First-principles data

Task: estimate the r²SCAN result for Sr3Au2Al4 [C2/m].
Answer: EFG tensor eigenvalue V_zz for Au -12.8 ×10²¹ V/m², gold electric field gradient (EFG) asymmetry parameter 0.65, unsigned quadrupole coupling constant (QCC) of Au 169 MHz and highest nuclear quadrupole resonance frequency of gold 90.4 MHz

Task: estimate the r2SCAN with HSE06 band edges result for a cobalt-for-uranium substitution in ULi4O5 [I4/m, No. 87].
Answer: (+/0) charge transition level above the VBM 1.09 eV, (+/0) charge transition level below the CBM 2.94 eV, (0/−) charge transition level above the VBM 1.10 eV and (0/−) charge transition level below the CBM 2.94 eV